{"formula": "one Pd atom on free-standing pristine monolayer 1T-SnS2", "xc": "HSE06+rVV10 on r2SCAN+rVV10 geometries", "remark": "not checked against measurements", "barrier to pass through the sheet from where it lands [eV]": 2.08}
{"formula": "a single Cu adatom on Ta(110) with Ru in a quarter of its top layer", "xc": "transition-state theory on r2SCAN+rVV10", "remark": "not checked against measurements; the added element's arrangement is assumed", "rate per path of hopping in the easiest direction (25 °C) [s⁻¹]": 10000, "rate per path of hopping in the easiest direction (100 °C) [s⁻¹]": 460000, "rate per path of hopping in the easiest direction (250 °C) [s⁻¹]": 3.5e+07, "rate per path of hopping in the easiest direction (400 °C) [s⁻¹]": 3.9e+08}